1. LaPt₄Sn₂ (I4/mcm, tetragonal): r²SCAN average volume of lanthanum atoms by Bader partitioning 21.9 Å³, average volume of platinum atoms by Bader partitioning 20.9 Å³, average volume of tin atoms by Bader partitioning 18.2 Å³
2. Cs4InSbBr12 (P4/mmm): r2SCAN+rVV10 mean Bader charge on cesium atoms 0.85 e, mean Bader charge on indium atoms 1.52 e, mean Bader charge on antimony atoms 1.80 e, mean Bader charge on bromine atoms -0.56 e
3. La2NiRhO6 (P21/c): r2SCAN+U heat of formation -2.5 eV/atom
4. Sr₉In₄ (I4/m, tetragonal): r²SCAN (remark: metallic, and in good metals electrons carry most of the heat) bulk-to-shear modulus ratio 2.89, compressional wave velocity 2.84 km s⁻¹, transverse elastic wave velocity vt 1.38 km s⁻¹, mean sound speed 1.55 km s⁻¹, θ_Debye 135 K, κph,min 0.27 W m⁻¹ K⁻¹
5. Ir₂AuBe₃ (P4/mmm, tetragonal): r²SCAN heat of formation -0.5 eV/atom
6. CeSi₅ (Immm, orthorhombic): r²SCAN (remark: metallic, and in good metals electrons carry most of the heat) bulk-to-shear modulus ratio 1.42, compressional wave velocity 6.21 km s⁻¹, transverse elastic wave velocity vt 3.74 km s⁻¹, mean sound speed 4.13 km s⁻¹, θ_Debye 474 K, κph,min 1.1 W m⁻¹ K⁻¹
7. Gd(OH)₃ (P6₃/m, hexagonal): r²SCAN 5d-projected electron count per Gd site in the occupied bands 1.1, barycentre of the filled part of the Gd 5d band referenced to the valence band edge Ev -2.82 eV, 4f-projected electron count per Gd site in the occupied bands 7.1, barycentre of the filled part of the Gd 4f band referenced to the valence band edge Ev -2.11 eV, 2p-projected electron count per O site in the occupied bands 4.9, barycentre of the filled part of the O 2p band referenced to the valence band edge Ev -2.49 eV
8. LaYbSn (I4/mmm): r²SCAN unscreened Drude plasma frequency ħω_p 1.20 eV, minimum unscreened plasma energy over polarizations 1.14 eV, lowest plasmon frequency 12.13 eV, solar-weighted absorptance of an optically thick sample 51 %, visible light transmittance of a 10 nm film 31 %, spectral extent of optical hyperbolicity 0.00 eV
9. CaAg₂Te₂ (P3̄m1, trigonal): r2SCAN+rVV10 11 component of the elastic stiffness tensor in Voigt notation 75.2 GPa, 12 component of the elastic stiffness tensor in Voigt notation 38.7 GPa, 13 component of the elastic stiffness tensor in Voigt notation 35.4 GPa, 33 component of the elastic stiffness tensor in Voigt notation 75.9 GPa, 44 component of the elastic stiffness tensor in Voigt notation 13.3 GPa, 14 component of the elastic stiffness tensor in Voigt notation 3.1 GPa
10. Nb₃B₂As (P6₃/mmc, hexagonal): r²SCAN 4p-projected electron count per As site in the occupied bands 3.5, barycentre of the filled part of the As 4p band referenced to the Fermi energy -3.78 eV
11. EuSnF₇ (P2₁/c, monoclinic), 151Eu Mössbauer spectrum: r²SCAN Eu isomer shift relative to EuF₃ 1.8 mm/s
12. BaLa₅P₆ (C2/m, monoclinic): r2SCAN+rVV10 5p-projected electron count per Ba site in the occupied bands 6.0, barycentre of the filled part of the Ba 5p band referenced to the Fermi energy -12.03 eV, 5d-projected electron count per La site in the occupied bands 1.9, 4f-projected electron count per La site in the occupied bands 0.2, barycentre of the filled part of the La 4f band referenced to the Fermi energy -0.72 eV, 3p-projected electron count per P site in the occupied bands 4.0
13. FeU₂S₅ (C2/c, monoclinic): r²SCAN electron mass 17° off the ab-plane normal 12 m0, me*[010] 17 m0, effective mass mn* for electrons 17° away from the a axis 26 m0
14. Ba2LuIrO6 (Fm-3m): HSE06 maximum absolute site-projected moment within Ir spheres 0.92 Bohr magnetons, maximum absolute site-projected moment within O spheres 0.10 Bohr magnetons
15. AgMg₂AlS₄ (I4̄2m, tetragonal): r²SCAN bulk modulus B 64 GPa
16. Y₂HfPt₉ (P4/mmm, tetragonal): r²SCAN DOS(EF) (with SOC) 0.59 per eV per atom, cohesive energy with SOC 6.10 eV/atom
17. LaMgSn₆ (P4/mmm, tetragonal): r²SCAN mean Bader charge on lanthanum atoms 1.33 e, mean Bader charge on magnesium atoms 1.51 e, mean Bader charge on tin atoms -0.47 e
18. OsC₄O₄Cl₂ (P4₂/mnm, tetragonal): r2SCAN+rVV10 valence-band hole effective mass within the ab plane 2.7 m0
19. Sc₂VCo₃ (R3̄m, rhombohedral): r²SCAN 11 component of the elastic stiffness tensor in Voigt notation 280 GPa, 12 component of the elastic stiffness tensor in Voigt notation 86.4 GPa, 13 component of the elastic stiffness tensor in Voigt notation 108 GPa, 33 component of the elastic stiffness tensor in Voigt notation 297 GPa, 44 component of the elastic stiffness tensor in Voigt notation 38.9 GPa, 14 component of the elastic stiffness tensor in Voigt notation 6.6 GPa
20. Mg₂IrAg (Fm3̄m, cubic): r²SCAN ε′(633 nm) -13, imaginary part of the dielectric function at 633 nm 14
21. UCo₆Ge₆ (P6/mmm, hexagonal): r²SCAN reflectance (λ = 450 nm) 47 %, reflectance (λ = 550 nm) 47 %, reflectance (λ = 633 nm) 47 %, reflectance (λ = 650 nm) 47 %
22. BaSnO₃ (C2/c, monoclinic): r²SCAN computed minimum direct band gap 3.23 eV, computed E_gap with SO coupling 3.16 eV; vs experimental value: BaSnO3 (Pm-3m): smallest direct gap 3.5 eV (single crystal, onset of direct absorption, approximate, ellipsometry); BaSnO3 (perovskite, Pm-3m): band gap 3.1 eV
23. AlAsSe₄ (C2/c, monoclinic): r2SCAN+rVV10 energy separation between the two highest valence bands 0.00 eV
24. Li₄PbCu₃F₁₂ (Im3̄, cubic): HSE06 maximum absolute site-projected moment within Cu spheres 0.81 Bohr magnetons